Computed values

PET-OMat-S (machine-learned potential) run on HfSiC2 (R3m) finished: volume = 13.3 Å³/atom
LAK run on AlNi2Ag (F-43m, cubic) finished: density of states within about 0.2 eV of the Fermi level = 0.598 states/eV per atom, mean Fermi velocity = 5.547 10⁵ m/s
PBEsol run on NiCo2RuSi8 (P2/m, monoclinic), biaxial ε∥ = +0.5%, (001) plane finished: energy relative to the unstrained cell = 0.500 meV/atom, mean in-plane stress, positive in tension = 1.398 GPa
rev-vdW-DF2 run on Ge2SeS (Pmc21), +1.2% biaxial strain in the (001) plane finished: longest distance from Ge to its first shell of neighbours = 2.601 Å, strain normal to the (001) plane = -0.478 %